DFT results

r²SCANh run on InAlGaP2As (space group C2) finished: atomic volume = 22.7 Å^3/atom
HSE06 run on Ti₂Co₃Ir (space group Pmn2₁) (remark: doubtful: it relaxed to a cell whose proportions differ from the given one's by over 8%) finished: calculated electronic band gap = 0.00 eV
PBEsol run on TiAu₄Zn₃ (space group P4/mmm) finished: electronic density of states near the Fermi level (within about 0.4 eV) = 0.485 states/eV per atom
PBEsol run on Mn₂PtAg (space group F222) finished: polycrystalline longitudinal sound velocity = 4.332 km s⁻¹, S-wave velocity of the polycrystalline material = 2.187 km s⁻¹, θD^el = 297.5 K